Calculated properties

[r²SCAN] substitutional Be on the W site in amorphous W39Si23N38, arithmetic mean over sites (remark: not checked against measurements; a learned potential made the glass; sites were chosen for an easy hop of the host's atom): barrier to hop into a neighbouring W vacancy = 0.54 eV